{"formula": "interstitial fluorine impurity in an asymmetric Σ75 coincidence boundary of fcc copper, (3 -4 0)/(2 -11 10), 52.2°", "case": "MLFF-screened site, rank 2 out of 62 counting from the most stable, areal solute concentration 1.04 atoms/nm²", "xc": "r2SCAN + Landauer transport", "remark": "this method missed its lab check on pure metals' clean boundaries; the solute changed the boundary's structure", "solute contribution to the specific grain boundary resistance [fΩ m²]": 0.074, "area-normalized resistance [fΩ m²]": 0.270, "mean electron reflectivity [%]": 24.0, "areal Landauer conductance [×10¹⁵ S/m²]": 0.8878}
{"formula": "bcc Mo Σ3 (112)[1-10] coherent twin boundary with Sn at the boundary", "case": "solute in place of Mo, solute density per area 2.74 nm⁻²", "xc": "PBEsol + Landauer transport", "remark": "the same calculation in r2SCAN missed its lab check on pure metals' clean boundaries; may not be converged", "solute contribution to the specific grain boundary resistance [fΩ m²]": 0.199, "area-normalized resistance [fΩ m²]": 0.847, "mean electron reflectivity [%]": 51.2, "areal Landauer conductance [×10¹⁵ S/m²]": 0.6045}